Simulation summary

Ga2 Sb4 Sr3 in No. 15, temp. 600 K by r²SCAN+rVV10 → lattice thermal conductivity along the a axis 0.74 W m-1 K-1, lattice thermal conductivity along [010] 0.82 W m-1 K-1, lattice thermal conductivity along the c axis 0.59 W m-1 K-1